Within TASK, interstitial H atom in the vicinity of the a-ZrO2/a-Al2O3 interface (4.7 Å into the amorphous Al2O3 from interface 2, bonded to 1 O at charge +1, bonded to 2 Al at charge -1) (remark: one site in one model; one charge is only metastable; its depth differs with its charge; the same calculation in HSE06 missed its lab check) is found to have a transition level above valence band of amorphous ZrO2 (+1/0) of 5.01 eV.